First-principles data

Compound, Symmetry, Theory, Remark, ΔE_f [eV atom⁻¹]
Sn2F3Cl, Cmcm, HSE06 hybrid DFT, doubtful: it includes the strain energy of another functional's geometry, -1.95
Ag4SiGeTe6, "Cm, monoclinic", r2SCAN meta-GGA, -, -0.09
Al3Cu2Rh, "P4/mmm, tetragonal", HSE06 hybrid DFT, doubtful: it includes the strain energy of another functional's geometry, -0.58
Zr4GaSi, I422, vdW-DF-cx, doubtful: it includes the strain energy of another functional's geometry, -0.66
InCu5Sb, "P4/mmm, tetragonal", WC, -, 0.18
Cu2YMg, "Fm-3m, cubic", r2SCAN meta-GGA, -, -0.18
In2Au3Mg, "P-3m1, trigonal", rMS-RPBEl, doubtful: it includes the strain energy of another functional's geometry, -0.31
Fe3Sr2O5, "Cmmm, orthorhombic", r2SCAN meta-GGA, -, -2.00